HSE06 run on tetragonal Co₅NiS₈ [I4̄m2] finished: density of states within about 0.4 eV of the Fermi level = 0.359 states/eV per atom
vdW-DF3-opt2 run on orthorhombic Pd₃Cu₅ [Cmmm] finished: density of states within about 0.4 eV of the Fermi level = 0.536 states/eV per atom
r2SCAN+rVV10 run on Y8Zn2In [C2/m] finished: density of states within about 0.4 eV of the Fermi level = 0.845 states/eV per atom
PBEsol run on tetragonal La₃Zn₂Ga [P4/mmm], Ag on the Zn site, substitution level 1/8 finished: density of states within about 0.4 eV of the Fermi level = 0.899 states/eV per atom
PBEsol run on tetragonal WPt₈ [I4/mmm], Ag on the Pt site (next to 10 Pt and 2 W), substitution level 1/24 finished: density of states within about 0.4 eV of the Fermi level = 0.763 states/eV per atom
r2SCAN+SOC run on hexagonal Sr₃Ca₂Sb₃ [P6₃/mcm], Ba on the Ca site, substitution level 1/8 finished: density of states within about 0.4 eV of the Fermi level = 0.284 states/eV per atom
BLYP run on tetragonal IrNiSi [P4/nmm], neutral Si-on-Ni antisite defect, 24-site supercell finished: density of states within about 0.4 eV of the Fermi level = 0.582 states/eV per atom
optB88-vdW run on Pd3Ag2Al [C2/m], neutral Ag vacancy (site 3 of 3), 36-atom cell finished: density of states within about 0.4 eV of the Fermi level = 0.272 states/eV per atom
HSE06 run on rhombohedral La₈PtAs₃Te₄ [R3̄m], neutral Te vacancy defect (site 2 of 2), 32-site supercell finished: density of states within about 0.4 eV of the Fermi level = 0.572 states/eV per atom
HSE06 run on HfIr3B4 [P63/m], neutral B-on-Ir antisite, 32-atom cell finished: density of states within about 0.4 eV of the Fermi level = 0.172 states/eV per atom
mBEEF run on hexagonal Zr₃Ti₃CoSe₂ [P6̄2m], Cl on the Se site, 16.7% Cl doping finished: density of states within about 0.4 eV of the Fermi level = 0.745 states/eV per atom
r2SCAN run on monoclinic CrPt₂Al₄ [C2/m] finished: density of states within about 0.4 eV of the Fermi level = 0.177 states/eV per atom, largest spin moment on one atom = 3.314 μB
r2SCAN+SOC run on tetragonal NbPt₉Zn₂ [P4/mmm], neutral Pt vacancy defect (site 4 of 4), 24-site supercell finished: density of states within about 0.4 eV of the Fermi level = 0.617 states/eV per atom
r2SCAN run on AuSnSb2 [I-42d] finished: density of states within about 0.4 eV of the Fermi level = 0.431 states/eV per atom
OFR2 run on cubic Ti₄Cu₃O₁₂ [Im3̄], neutral O self-interstitial, 38-site supercell finished: density of states within about 0.4 eV of the Fermi level = 0.301 states/eV per atom
r2SCAN run on monoclinic MgY₃O [C2/m] finished: density of states within about 0.4 eV of the Fermi level = 0.600 states/eV per atom